Simulation summary

## reaction MoO2(acac)2* → MoO2(acac)* + acac* on Mo(110) precovered with 9.1 NH per nm², 1.75 nm² cell, acac: acetylacetonate
rev-vdW-DF2 results
remark: this method missed its lab check on clean surfaces' barriers; the layer has a lower arrangement that the search missed; the barrier may be too high, as the path starts above the reactants' lowest state; the layer rearranges into a higher form than its reference, and a lower one may exist; any barrier to entering the layer is left out; only an estimate, as no saddle converged
energy of the transition state relative to the gas-phase reactant: -2.44 eV

## MoO2Cl2* dissociation into MoOCl2* and O* on Si-terminated Mo3Si(110) with 5.9 preadsorbed I atoms per nm², simulation cell of 1.35 nm² in the surface plane
RPBE//rev-vdW-DF2 results
remark: the barrier may be far too high, as the path may not begin at the reactant's lowest pose; the saddle has no imaginary mode on a rigid slab; the layer rearranges into a higher form than its reference, and a lower one may exist
energy of the transition state relative to the gas-phase reactant: 2.47 eV

## the reaction (CH3)3CNH2* → CH3C(CH2)(CH3)NH2* + H* on Ru(0001) precovered with 1.3 dmbd per nm², 1.59 nm² cell, dmbd: 2,3-dimethylbutadiene
rev-vdW-DF2 results
remark: this method missed its lab check on clean surfaces' barriers; any barrier to entering the layer is left out
energy of the transition state relative to the gas-phase reactant: -0.62 eV

## reaction chd* → cyclo[CH2CHCHCHCHCH]* + H* on Rh(111) precovered with 3.0 PF3 per nm², 1.01 nm² cell, chd: 1,3-cyclohexadiene
r²SCAN+rVV10//rev-vdW-DF2 results
remark: the same calculation in rev-vdW-DF2 missed its lab check on clean surfaces' barriers; any barrier to entering the layer is left out; the saddle is mainly another motion than the bond's breaking; the slab's lower magnetic state isn't used
energy of the transition state relative to the gas-phase reactant: -2.37 eV

## SiH2I2* → SiHI2* + H* on CoSi2(111), Si-terminated, 1.8 PF3 nm⁻² precoverage, simulation cell of 1.12 nm² in the surface plane
r²SCAN+rVV10//rev-vdW-DF2 results
remark: the same calculation in rev-vdW-DF2 missed its lab check on clean surfaces' barriers; any barrier to entering the layer is left out
energy of the transition state relative to the gas-phase reactant: -0.19 eV

## the reaction Zn(iPr-amd)(C2H5)* → Zn(iPr-amd)* + C2H5* on Cu(111), iPr-amd: N,N'-diisopropylacetamidinate
RPBE//rev-vdW-DF2 results
energy of the transition state relative to the gas-phase reactant: 1.44 eV

## the reaction Rh(CH2CHCH2)(CO)2* → Rh(CH2CHCH2)(CO)* + CO* on Si-terminated MnP-type RhSi(011) (axes b < a < c) precovered with 7.6 Cl per nm², 1.58 nm² cell
RPBE//rev-vdW-DF2 results
remark: the layer rearranges into a higher form than its reference, and a lower one may exist; the top lies below the separated reactants or products
energy of the transition state relative to the gas-phase reactant: 1.96 eV

## reaction Al(C2H5)2(EtCp)* → Al(C2H5)(EtCp)* + C2H5* on Al-terminated Ni2Al3(10-11)
r²SCAN+rVV10//rev-vdW-DF2 results
remark: the same calculation in rev-vdW-DF2 missed its lab check
energy of the transition state relative to the gas-phase reactant: -1.41 eV

## the reaction SiBr3I* → SiBr2I* + Br* on Si-terminated HfSi(210) (axes b < c < a)
RPBE//rev-vdW-DF2 results
remark: a lower path, on which other bonds change too, may exist; the barrier may be too low, as DFT didn't follow the whole path; it probably has a faster way to split
energy of the transition state relative to the gas-phase reactant: -0.89 eV

## surface reaction (CH3)2NNH2* → N(CH3)2* + NH2* on Ir(111) precovered with 1.9 (EtCp)/nm², simulation cell of 1.61 nm² in the surface plane
rev-vdW-DF2 results
remark: this method missed its lab check on clean surfaces' barriers; any barrier to entering the layer is left out
energy of the transition state relative to the gas-phase reactant: -1.06 eV

## reaction AlH3(N(CH3)3)* → AlH3* + N(CH3)3* on Al-terminated Al3Ta(110) precovered with 15.1 F per nm², simulation cell of 1.4 nm² in the surface plane
r²SCAN+rVV10//rev-vdW-DF2 results
remark: the same calculation in rev-vdW-DF2 missed its lab check on clean surfaces' barriers; the layer has a lower arrangement that the search missed; the surface itself rearranges; counts from the reactant's rearranged layer; the top may be too high, as its layer is in a higher form than the reactant's; the search may have missed a lower arrangement of the layer; may include a further rebuilding of the surface; any barrier to entering the layer is left out; only an estimate, as no saddle converged
energy of the transition state relative to the gas-phase reactant: -0.68 eV

## the reaction Al(C2H5)3* → Al(C2H5)2* + C2H5* on Al-terminated Al3Ti(110) precovered with 2.9 N(CH3)2 per nm², 1.4 nm² cell
RPBE//rev-vdW-DF2 results
remark: any barrier to entering the layer is left out
energy of the transition state relative to the gas-phase reactant: 1.70 eV